DFT results

crystal & symmetry & system & method & volume [Å³ per atom] \\
\hline
AuNiSn$_{8}$ & No. 21 & +1.2% biaxial strain parallel to (100) & PBEsol & 23.9 \\
Mo$_{2}$NbS$_{8}$W & No. 156 & - & PBE+D3(BJ) & 17.6 \\